Calculated properties

With r2SCAN, we obtain for double perovskite barium indium niobate a ∂Eg/∂p of 22.5 meV/GPa, a computed change in band gap per unit volumetric strain of -3.52 eV, a computed volume deformation potential of the minimum direct band gap of -3.57 eV and a bulk modulus under hydrostatic loading of 157 GPa.
With r2SCAN, we obtain for CsTl(BH4)2 (space group R-3m) a ∂Eg/∂p of -55.9 meV/GPa, a computed change in band gap per unit volumetric strain of 0.83 eV, a computed volume deformation potential of the minimum direct band gap of 1.27 eV and a bulk modulus under hydrostatic loading of 14.8 GPa.
Calculations on C7H6Br2N4Zn (space group P21/c) with r²SCAN+rVV10 yield a ∂Eg/∂p of 62.5 meV/GPa, a computed change in band gap per unit volumetric strain of -0.92 eV, a computed volume deformation potential of the minimum direct band gap of -0.96 eV and a bulk modulus under hydrostatic loading of 14.7 GPa.
Calculations on K3OCl (space group Pnma) with r²SCAN+rVV10 yield a ∂Eg/∂p of 72.4 meV/GPa, a computed change in band gap per unit volumetric strain of -1.79 eV, a computed volume deformation potential of the minimum direct band gap of -1.79 eV and a bulk modulus under hydrostatic loading of 24.7 GPa.
Calculations on Li2PdF6 (space group P42/mnm) with r2SCAN yield a ∂Eg/∂p of 14.1 meV/GPa, a computed change in band gap per unit volumetric strain of -0.80 eV, a computed volume deformation potential of the minimum direct band gap of -0.80 eV and a bulk modulus under hydrostatic loading of 56.6 GPa.
Calculations on LuFeH5 (space group Cmcm) with r2SCAN yield a ∂Eg/∂p of 0.9 meV/GPa, a computed change in band gap per unit volumetric strain of -0.09 eV, a computed volume deformation potential of the minimum direct band gap of -0.19 eV and a bulk modulus under hydrostatic loading of 93.7 GPa.
With r²SCAN+rVV10, we obtain for Rb2CoSe2 (space group Ibam) a ∂Eg/∂p of -23.5 meV/GPa, a computed change in band gap per unit volumetric strain of 0.58 eV, a computed volume deformation potential of the minimum direct band gap of 0.58 eV, a volume scaling exponent of the magnetic moment of 0.18 and a bulk modulus under hydrostatic loading of 24.9 GPa.
Calculations on calcium titanium silicate (space group C2/c) with r2SCAN yield a ∂Eg/∂p of 23.6 meV/GPa, a computed change in band gap per unit volumetric strain of -3.10 eV, a computed volume deformation potential of the minimum direct band gap of -2.25 eV and a bulk modulus under hydrostatic loading of 132 GPa. Experiment gives CaTiSiO5 (C2/c) a bulk modulus of 131.4 GPa (titanite A2/a, isothermal, high-pressure A2/a phase, fit to data above 3.6 GPa, K' fixed at 4, high-pressure X-ray diffraction).
With r²SCAN+rVV10, we obtain for defect stannite ZnIn2Se4 (space group I-42m) a ∂Eg/∂p of 34.3 meV/GPa, a computed change in band gap per unit volumetric strain of -1.34 eV, a computed volume deformation potential of the minimum direct band gap of -1.34 eV and a bulk modulus under hydrostatic loading of 39.2 GPa.
Calculations on Ru2SeS3 (space group P21) with r2SCAN yield a ∂Eg/∂p of -3.9 meV/GPa, a computed change in band gap per unit volumetric strain of 0.67 eV, a computed volume deformation potential of the minimum direct band gap of -0.14 eV and a bulk modulus under hydrostatic loading of 172 GPa.
With r²SCAN+rVV10, we obtain for vacancy-ordered double perovskite K2TiCl6 (space group Fm-3m) a ∂Eg/∂p of -37.0 meV/GPa, a computed change in band gap per unit volumetric strain of 0.77 eV, a computed volume deformation potential of the minimum direct band gap of 0.80 eV and a bulk modulus under hydrostatic loading of 20.8 GPa.
With r²SCAN+rVV10, we obtain for CuInGa4Se8 (space group P-42m) a ∂Eg/∂p of 70.1 meV/GPa, a computed change in band gap per unit volumetric strain of -3.29 eV, a computed volume deformation potential of the minimum direct band gap of -2.86 eV and a bulk modulus under hydrostatic loading of 46.9 GPa.